formula  space group  functional  incompressibility [GPa]
Ta-Nb-Sn compound TaNb<sub>5</sub>Sn<sub>2</sub>  P-4m2  r²SCAN  175
cadmium oxide CdO<sub>2</sub>  Pnnm  LDA  138
rubidium barium antimonide RbBaSb  P6<sub>3</sub>/mmc  r2SCAN+rVV10  25
yttrium bismuth selenide Y<sub>2</sub>BiSe<sub>4</sub>  Imma  r²SCAN  46
Nb<sub>2</sub>BC  Cmcm  r²SCAN  273
Ta-W-Cu compound Ta<sub>5</sub>W<sub>8</sub>Cu  P4/mmm  r²SCAN  264
niobium vanadium germanide Nb<sub>2</sub>VGe<sub>2</sub>  P4/mbm  PBEsol  190
Te2Se  P21212  r²SCAN  10
MgBeTi<sub>2</sub>V<sub>2</sub>O<sub>8</sub>  P2<sub>1</sub>  r2SCAN+U  169
calcium tantalum oxide Ca<sub>4</sub>Ta<sub>2</sub>O<sub>9</sub>  P-3c1  r²SCAN  128
lithium platinum telluride LiPtTe  F-43m  r2SCAN+rVV10  93
ScHf3Be4Ge4  P-3m1  PBEsol  133